Compound  Space group  Case  Functional  DOS within ~0.2 eV of E_F [states/eV per atom]  Average Fermi velocity [10⁵ m/s]
VTiCN  R3m, rhombohedral  at 7.5 GPa  rSCAN  0.400  4.487